Simulation summary

With DFT-HSE06, we obtain for O-site P (P_O) in t-ZrO2 a nearest-neighbour P–O distance, charge state +7 of 1.66 Å, a magnitude of the P displacement from its lattice site for defect charge +7 of 1.66 Å, a nearest-neighbour P–O distance, charge state +1 of 1.72 Å, a magnitude of the P displacement from its lattice site for defect charge +1 of 0.31 Å, a nearest-neighbour P–Zr distance, charge state -1 of 2.40 Å and a magnitude of the P displacement from its lattice site for defect charge -1 of 0.28 Å.
Calculations on Cu/m-HfO2(-111) (single adatom, clean surface) with transition-state theory on PBEsol with r²SCAN+rVV10's prefactor (remark: the same calculation in r2SCAN+rVV10 missed its lab check on barriers) yield a hopping rate per path in the easiest direction at 25 °C of 440 s⁻¹, a hopping rate per path in the easiest direction at 100 °C of 49000 s⁻¹, a hopping rate per path in the easiest direction at 250 °C of 1e+07 s⁻¹ and a hopping rate per path in the easiest direction at 400 °C of 2e+08 s⁻¹.
Calculations on one He atom in a-InGaZnO4 (at one cell's bottleneck, in a ring of 1 Ga, 1 In, 2 Zn and 4 O atoms, centred 1.58 Å from the nearest atom of the undisturbed glass, closest contact He to Zn 1.85 Å, at the transition state) with r²SCAN+rVV10 (remark: a learned potential made the glass) yield a Bader charge on He of -0.03 e, a displacement of the most displaced atom of the amorphous host of 0.31 Å and an E_strain (glass) of 0.48 eV.
Calculations on *CHCHCHCHC → *CCHCHCHC + *H on theta-CuAl2(001) (Al-terminated) with rev-vdW-DF2 (remark: this method missed its lab check) yield an ETS − EIS, with the adsorbed reactant as initial state of 0.89 eV.